Simulation summary

When ZrI3 [P6_3/mcm, no. 193] is calculated with rev-vdW-DF2 (remark: has imaginary modes), the shortest iodine-zirconium distance is 2.915 angstrom and the minimum Zr-Zr distance is 3.269 angstrom.

We ran rev-vdW-DF2 on ZrI4 [C2/c] (remark: has imaginary modes) and found that its shortest iodine-zirconium distance is 2.717 angstrom.